DFT results

According to PET-OMat-S (machine-learned potential), TaAsCl (space group No. 187) (P-6m2 order with 0% unlike pairs) (remark: doubtful: it includes the strain energy of another functional's geometry) has an E_form of -0.6 eV/atom.

At the GGA-PBE level, B2 ScRu (space group Pm-3m) (-3.6% uniaxial strain along [001], other dimensions held) shows a ⟨dNN⟩ of 2.746 Å, a minimum first-shell distance around Ru of 2.746 Å and a longest Ru–neighbour distance in the first coordination sphere of 2.746 Å.

At the r²SCAN level, Ba3NSb (space group Pm-3m) (on the lattice of Sr3NSb) shows a frequency of the lowest Γ-point optical mode (negative values denote imaginary frequencies) of -295.9 cm⁻¹.

At the optB86b-vdW level, Ca2SnGeF8 (space group P4mm) (remark: doubtful: it includes the strain energy of another functional's geometry) shows an E_form of -3.1 eV/atom.